When a substitutional P impurity at the Nb site in B-niobia (C2/c) is calculated with DD-RSH-CAM, the (0/2-) CTL below the CBM is 0.35 eV.
We ran optB88-vdW//rev-vdW-DF2 on the reaction Al(Me-amd)(C2H5)* → Al(Me-amd)* + C2H5* on Al-terminated Ni2Al3(10-11) (Me-amd: N,N'-dimethylacetamidinate) (remark: this method puts whole depositions too far uphill) and found that its energy of reaction with all species adsorbed separately is 0.19 eV.
We ran r²SCAN+rVV10 on the etch step H(g) → H (on the site's neighbour Si), with none of the surface's bonds parted, though Si-Si is stretched to 2.9 Å (the first reaction of H• near the C-Si back bond of (*Si)2(*SiH)CH; C in place of the reacting Si atom) on hydrogen-passivated Si(100)-2×1 surface with one hydrogen atom on each dimer atom (in-plane cell area of 1.18 nm²) and found that its zero-point term in the energy of reaction, referenced to the separated reactants is 0.19 eV.
When the reaction 1/2 O2(g) → O(surface) on Ge(111), with one Cl on each top Ge atom, after adsorbing 2.4 O per nm² (1.25 nm² cell) is calculated with RPBE//r²SCAN+rVV10 (remark: r2SCAN+rVV10 missed its lab check on metals; a rebuilt layer, which a real surface needn't reach), the mean energy change of the reaction on going from zero to this coverage is -1.32 eV and the avg. reaction energy, initial coverage 1.6 nm⁻², final coverage as stated is -1.36 eV.